First-principles data

monoclinic Sc$_2$Cu$_2$Zn$_3$ [C2/m, No. 12] was studied in r2SCAN, where its atomic volume equals 15.7 Å³ per atom.

ZnSnPSb [Cc] was studied in r2SCAN, where its atomic volume equals 26.7 Å³ per atom.